Calculated properties

## Mg3ZnTe4 (P-43m, No. 215)
G₀W₀@r2SCAN, before the exciton results
theoretical fundamental gap from G0W0 without electron–hole interaction: 3.49 eV